Fe4PtPd2Ni3 [P4mm] / MACE-MPA-0 (machine-learned potential) / formation energy -0.04 eV per atom
CaBNO5 [P3121] / LAK (remark: doubtful: it includes the strain energy of another functional's geometry) / formation energy -1.69 eV per atom
Ta3MoO8 [I4/mmm] / r²SCAN / formation energy -2.45 eV per atom
NaCd2InS4 [Cm] / MACE-MPA-0 (machine-learned potential) / formation energy -0.73 eV per atom